Computed values

## bilayer of α-In2Se3-type In2S3 (fourfold side down) on α-In2Se3-type In2S3 (fourfold side up) midway between AcBbA BcCaB and AcBbA CaAbC stacking, at 4 GPa vertical pressure, sites listed from the bottom up, capitals for anions
LDA results
remark: not checked against measurements; a layer's own planes slip at some shifts, so it may keep its form only by symmetry
energy (enthalpy) relative to AcBbA BcCaB stacking: 64.58 meV per unit cell
spacing of the atomic planes bounding the van der Waals gap: 2.564 Å